Q: What does r2SCAN meta-GGA give for a neutral Sc interstitial in Sc2Sn3Bi (space group I41/amd) (24-atom cell)?
A: The largest shift of a host atom is 1.023 Å.

Task: estimate the r2SCAN meta-GGA result for a neutral Au self-interstitial (Auᵢ) in SrAu₂AgZn₂ (space group P3̄m1, no. 164) (36-atom cell).
Answer: largest shift of a host atom 0.935 Å

Q: What does r2SCAN meta-GGA give for a neutral C interstitial in LaScNi10 (space group Pmmm) (24-atom cell)?
A: The largest shift of a host atom is 0.494 Å.

Task: estimate the HSE06 hybrid DFT result for a neutral H interstitial in CaRuO4 (space group I41/amd) (48-atom cell).
Answer: largest shift of a host atom 0.475 Å

Task: estimate the DFT (PBEsol) result for a neutral Co vacancy in NaYCo4O8 (space group F-43m) (28-atom cell) (remark: doubtful: a reported test of magnetic order or of stability may not show what is said of it).
Answer: largest shift of a host atom 1.165 Å

Task: estimate the r2SCAN meta-GGA result for neutral B in an interstitial position (Bᵢ) in V₄AlSe₈ (space group F4̄3m, no. 216) (26-atom cell) (remark: doubtful).
Answer: largest shift of a host atom 0.141 Å

Q: What does r2SCAN meta-GGA give for a neutral Co self-interstitial (Coᵢ) in PbCo₂F₆ (space group P3̄1m, no. 162) (27-atom cell)?
A: The largest shift of a host atom is 0.325 Å.

Q: What does r2SCAN meta-GGA give for a neutral vacancy on the Ba sublattice (VBa) (14-fold site) in Ba₆PdN (space group C2/m, no. 12) (32-atom cell)?
A: The largest shift of a host atom is 0.452 Å.

Q: What does r2SCAN meta-GGA give for neutral H in an interstitial position (Hᵢ) in La₂Pd₄GaAl₃ (space group C222, no. 21) (30-atom cell)?
A: The largest shift of a host atom is 0.082 Å.

Q: What does r2SCAN meta-GGA give for neutral Cu in an interstitial position (Cuᵢ) in Mg₂Zn₄S₅Se (space group Cm, no. 8) (36-atom cell)?
A: The largest shift of a host atom is 0.120 Å.

Task: estimate the r2SCAN meta-GGA result for neutral Ar in an interstitial position (Arᵢ) in Ag₂HgBr₄ (space group I4̄2m, no. 121) (35-atom cell).
Answer: largest shift of a host atom 1.594 Å

Task: estimate the r2SCAN meta-GGA result for neutral Li in an interstitial position (Liᵢ) in MgZn₃SSe₃ (space group P3m1, no. 156) (32-atom cell).
Answer: largest shift of a host atom 0.106 Å

Task: estimate the r2SCAN meta-GGA result for a neutral He interstitial in Cs2LiMnH6 (space group P-3) (30-atom cell).
Answer: largest shift of a host atom 0.311 Å

Task: estimate the r2SCAN meta-GGA result for a neutral Ar interstitial in Sc3S2 (space group R-3m) (35-atom cell).
Answer: largest shift of a host atom 0.166 Å

Task: estimate the r2SCAN meta-GGA result for neutral H in an interstitial position (Hᵢ) in Ag₇Al (space group P1̄, no. 2) (24-atom cell).
Answer: largest shift of a host atom 0.147 Å

Task: estimate the r2SCAN meta-GGA result for a neutral B self-interstitial (Bᵢ) in Pt₅B₂ (space group P1̄, no. 2) (28-atom cell).
Answer: largest shift of a host atom 0.215 Å

Q: What does r2SCAN meta-GGA give for neutral B in an interstitial position (Bᵢ) in Hf₂MoRu (space group P4/mmm, no. 123) (32-atom cell)?
A: The largest shift of a host atom is 0.467 Å.

Task: estimate the r2SCAN meta-GGA result for a neutral Mg interstitial in RbMgH2F (space group P4/mmm) (40-atom cell).
Answer: largest shift of a host atom 1.191 Å

Q: What does DFT (PBEsol) give for a neutral Zn self-interstitial (Znᵢ) in SrMg₄AgZn₂ (space group R3̄m, no. 166) (32-atom cell)?
A: The largest shift of a host atom is 0.737 Å.

Task: estimate the r2SCAN meta-GGA result for neutral O in an interstitial position (Oᵢ) in Sc₁₀Ga₃Bi₃ (space group P6̄2m, no. 189) (32-atom cell).
Answer: largest shift of a host atom 0.184 Å

Q: What does r2SCAN meta-GGA give for a neutral Sn interstitial in InAuNiSn (space group P3m1) (36-atom cell)?
A: The largest shift of a host atom is 2.497 Å.

Task: estimate the HSE06 hybrid DFT result for a neutral Pt self-interstitial (Ptᵢ) in RbPtO₆I (space group P312, no. 149) (27-atom cell).
Answer: largest shift of a host atom 0.480 Å

Q: What does HSE06 hybrid DFT give for a neutral Li self-interstitial (Liᵢ) in Li₂MnF₅ (space group C2/c, no. 15) (32-atom cell)?
A: The largest shift of a host atom is 0.442 Å.

Q: What does r2SCAN meta-GGA give for a neutral Ga self-interstitial (Gaᵢ) in Ca₂Au₄AgGa₃ (space group P4̄m2, no. 115) (30-atom cell)?
A: The largest shift of a host atom is 1.493 Å.